| Compound | Symmetry | Case | Theory | Remark | Result |
|---|---|---|---|---|---|
| Ca3Al2P4 | C2/c | - | HSE06 | - | computed width of the largest electronic gap close to EF 1.921 eV; computed energy gap between occupied and unoccupied states 1.921 eV |
| ScGaN2(010) | C2/m | 4.6 Å slab | HSE06 | doubtful: the cell's symmetry or starting geometry may have kept it from a lower structure | ionization energy 4.07 eV |
| CaSb3 | C2/m | - | r2SCAN+rVV10+SOC | - | DOS within ~0.4 eV of EF 0.181 states/eV per atom |
| CdHg3ZnS5 | Cm | neutral Hg-on-S antisite (HgS) (site 1 of 5), 30-site supercell, all Δμ = 0 relative to the elemental phases | PBEsol | - | formation enthalpy 3.62 eV |
| Rb4K4Ag4AsP3 | Cm | - | PBEsol | - | RbKAgP–RbKAgAs mixing energy (P21/m endmembers as reference) 0.582 meV per atom |
| Cu2ZnSiO4 | C2/m | - | r2SCAN | - | a 11.36 Å; b lattice parameter 2.815 Å; c lattice constant 5.222 Å |
| CdZn5SSe5 | Cm | neutral Zn vacancy (site 2 of 5), 36-atom cell | PBEsol | doubtful | net spin magnetic moment per cell 0.244 μB; largest on-site spin moment 0.043 μB |
| CaLaPd4Ge2 | P-6m2 | substitutional Al on the Ge site (AlGe), 1-in-8 replacement | r2SCAN | - | substitutional energy -0.38 eV |
| Cr2O3 | - | (010)-oriented film, around 8 Å in thickness | r2SCAN | not the ground state | largest on-site spin moment 2.919 μB |
| SrCl4(100) | P-1 | 5.1 Å slab | PBEsol+D3(BJ) | - | CBM depth below vacuum 4.93 eV |
| Sr3Ca4(001) | I4/mmm | 15.1 Å slab | HSE06 | - | computed energy band gap 0.00 eV |
| Ba2Sr2Au2O | I4/mmm | - | MACE-MPA-0 (machine-learned potential) | - | Hill-averaged shear modulus GH 9.31 GPa; Young's modulus E in the Hill approximation 25.25 GPa; elastic modulus C11 55.17 GPa; elastic modulus C12 16.39 GPa; elastic modulus C13 21.82 GPa; elastic modulus C33 36.86 GPa |
| SrCuInS3(010) | P21/m | 7.8 Å slab | PBEsol+U | - | ionization energy 5.12 eV |
| Ta3WS6Se2 | Imm2 | neutral Se vacancy defect (VSe), supercell size: 24 atoms | r2SCAN+rVV10+SOC | - | DOS within ~0.4 eV of EF 0.337 states/eV per atom |
| TaZn8(100) | I4/mmm | 16.3 Å slab | MS-B86bl | - | work function 4.15 eV |
| PdZn3(100) | I4/mmm | 9.2 Å slab | PBEsol | - | E_surf 1.50 J/m^2 |